First-principles data

Within HSE03, the (10-10) surface plane of Fe3As (P6_3/mmc, no. 194) (slab thickness = 8.7 Å) is found to have a net spin moment of 2.15 μB/atom.
A two-dimensional crystal of LiCrBr4 (P2/m, no. 10) (1-layer slab) was studied in r2SCAN+rVV10, where its nearest-neighbor distance averaged over all atoms equals 2.530 Å, its thickness between the outermost atoms equals 2.901 Å, its a-axis lattice constant equals 3.692 Å and its unit cell dimension b equals 6.537 Å.
The (10-11) surface of Co2Sb3 (R-3c) (10.5 Å film) was studied in HSE06, where its vacuum work function equals 4.66 eV.
The (100) surface of KAlTi2O6 (C2/c) (8.4 Å film) was studied in r2SCAN, where its EA equals 3.83 eV.
Within N12, the (110) surface plane of RhPtNiGa (F-43m, no. 216) (slab thickness = 4.2 Å) is found to have a density of states within about 0.2 eV of the Fermi energy of 1.346 states/eV per atom, a spin polarization ratio near the Fermi energy of -45.28 % and a largest atomic spin magnetic moment of 0.572 Bohr magnetons.
Within optB88-vdW, the (100) surface of BaIrPtGa2 (P4/nmm) (6.6 Å film) is found to have a vacuum work function of 3.33 eV.
Within r2SCAN, the (100) surface of V3PtN (C2/m) (13.2 Å film) is found to have a vacuum work function of 4.91 eV.
Within PBEsol, the (001) surface plane of lanthanum diselenide (P2_1/c, no. 14) (slab thickness = 4.2 Å) is found to have a VBM depth below vacuum of 5.86 eV.
Within PET-OMat-S+D3(BJ) (machine-learned potential), Sc2AlN3 (I4/mmm, no. 139) is found to have a B0 of 216 GPa.
A neutral O monovacancy (next to 3 In and 1 Zn) in CdZnIn4O8 (C2/m, no. 12) (supercell size: 28 atoms) was studied in DD-RSH-CAM, where its theoretical widest DOS gap near the Fermi level EF equals 1.708 eV and its theoretical highest occupied to lowest unoccupied eigenvalue gap equals 1.708 eV.
Au substituting for Cu (next to 6 Al and 6 Cu) in AgCu4Al3 (P3m1) (6.25% Au) was studied in r2SCAN, where its density of states within about 0.4 eV of the Fermi energy equals 0.276 states/eV per atom.
Within r2SCAN, Fe3Co3Pt2 (Fmmm) (remark: doubtful: it relaxed to a cell whose proportions differ from the given one's by over 8%) is found to have an aggregate compressional wave velocity VP of 4.919 km/s, a S-wave velocity of the polycrystalline material of 2.450 km/s and a ΘD (elastic) of 350.7 K.
Within PET-OMat-S (machine-learned potential), an Au substitutional on Ag in MgY2Ag (Fm-3m, no. 225) (substituted fraction x = 1/8) is found to have a substitutional energy of -1.06 eV.
Ba2HfZrF12 (C222, no. 21) was studied in r2SCAN, where its E_f equals -4.21 eV/atom.
Within PBEsol, HfWSi2C4 (Cm) is found to have an a-axis lattice constant of 5.528 Å, a unit cell dimension b of 3.190 Å, a unit-cell edge length c of 11.03 Å, a volumetric mass density of 7.965 g cm⁻³, a nearest-neighbor distance averaged over all atoms of 1.947 Å and an average distance between Hf and its 4 nearest neighbours of 2.126 Å.
Within PBEsol, the (10-10) surface of BaRh2Sn (P63/mmc) (11.8 Å film) is found to have a surface energy γ of 1.37 J/m2.
MgHg2S3 (Cmc21) was studied in PBEsol, where its average electron effective mass equals 0.11 m0.
The (001) surface of Ag2TlAsS4 (I222) (12.1 Å film) was studied in LDA, where its VBM depth below vacuum equals 5.35 eV.
Within r2SCAN, Mn4Pd5Ag (P4/mmm) (remark: not the ground state) is found to have an a-axis lattice constant of 3.167 Å and a unit-cell edge length c of 15.21 Å.
Cr2Pd6Ni (Fmmm, no. 69) was studied in PET-OMat-S (machine-learned potential) (remark: not the ground state), where its lowest optical phonon frequency at Γ (imaginary shown as negative) equals 108.6 cm^-1.
The (110) surface plane of MgRuIn2 (Cmcm, no. 63) (slab thickness = 9.7 Å) was studied in r2SCAN, where its surface energy γ equals 1.23 J/m2.
Pb6SnS7 (R-3) was studied in MACE-MPA-0 (machine-learned potential), where its E_f equals -0.52 eV/atom.
BaSrMgAs2 (Cmc2_1, no. 36) was studied in r2SCAN+SOC (remark: doubtful: it includes the strain energy of another functional's geometry), where its E_f equals -1.30 eV/atom.
A neutral O monovacancy (site 1 of 3) in SrPbHf2O6 (Imm2, no. 44) (supercell size: 30 atoms) was studied in ωB97X (remark: doubtful), where its theoretical widest DOS gap near the Fermi level EF equals 5.554 eV.
Within HSE06, a neutral As monovacancy (site 4 of 5) in ordered InP0.375As0.625 (P3m1, no. 156) (supercell size: 48 atoms) (remark: doubtful) is found to have a total magnetic moment per cell of 1 Bohr magnetons.
A two-dimensional crystal of CuV2F12 (P-1, no. 2) (1-layer slab) was studied in r2SCAN+D3(BJ)-ATM (remark: doubtful: it includes the strain energy of another functional's geometry), where its E_f equals -2.70 eV/atom.
Within LDA, a two-dimensional crystal of GaAlSe3 (Cmc2_1, no. 36) (1-layer slab) is found to have a VBM depth below vacuum of 6.30 eV.
Within r2SCAN+rVV10, an Ir substitutional on Rh in Mn3Rh2Se8 (C2/m, no. 12) (substituted fraction x = 1/4) (remark: not the ground state; doubtful: it includes the strain energy of another functional's geometry) is found to have a substitutional energy of 0.59 eV.
The (010) surface plane of Au8CuGe2 (C2/m, no. 12) (slab thickness = 16.0 Å) was studied in HSE06, where its vacuum work function equals 4.77 eV.
The (11-20) surface plane of Ni2CuAl4 (R3m, no. 160) (slab thickness = 4.1 Å) was studied in r2SCAN (remark: doubtful: the k-mesh, or the interpolation on it, may be too coarse), where its density of states within about 0.2 eV of the Fermi energy equals 0.582 states/eV per atom.
Within r2SCAN+D3(BJ), a Ga substitutional on Si in silicon monotelluride (Cmc2_1, no. 36) (substituted fraction x = 1/24) is found to have an a-axis lattice constant of 3.849 Å, a unit cell dimension b of 14.85 Å, a unit-cell edge length c of 4.052 Å, an avg. dopant–NN distance (4 neighbors) of 2.512 Å and a lattice volume change on a per-atom basis of 1.114 %.
The (010) surface plane of VNiGe (P2_1/m, no. 11) (slab thickness = 10.1 Å) was studied in vdW-DF3-opt2, where its vacuum work function equals 4.85 eV.